Computed values

initially bare InP(110), after adsorbing 10.9 Cl per nm², 1.47 nm² cell | r²SCAN+rVV10 (remark: a rebuilt layer, which a real surface needn't reach; from a provisional projection) | arithmetic mean of the Cl-In ICOHP over added Cl atoms bonded to 2 In -3.15 eV